DFT results

Calculations on Cd2HgZnS4 in R3m with Stillinger-Weber (force field) yield a bulk modulus of 73 GPa.
With TM, we obtain for trigonal PNSe in P32 an average volume per atom of 18 Å³/atom.
Calculations on monoclinic Sc6BiSbPS3 in C2 with rev-vdW-DF2 (remark: doubtful: it includes the strain energy of another functional's geometry) yield a ΔHf of -1.5 eV/atom.
Calculations on tetragonal GdCoSi in P4/nmm with r2SCAN+SOC yield a computed E_gap of 0.0 eV.
With DFT-PBEsol, we obtain for orthorhombic Li3NbO4 in Imm2 (remark: without LO-TO splitting) a highest-frequency Γ mode without LO–TO splitting of 874 1/cm.
With rev-vdW-DF2, we obtain for cubic ZrFe4Pd in F-43m an average volume per atom of 13 Å³/atom.
With DFT-r2SCAN, we obtain for Pb4Sn2SeSTe4 in C2 (remark: doubtful: the cell and its end members may not have kept one structure) a ΔH_mix relative to Pb2SnSeTe2 (Imm2) and Pb2SnSTe2 (Imm2) of -0.047 meV atom⁻¹.
Calculations on hexagonal TiSe in P-6m2 (with the lattice vectors of TiS) with HISS+SOC yield a DOS near EF (about ±0.2 eV) of 0.098 states/eV per atom.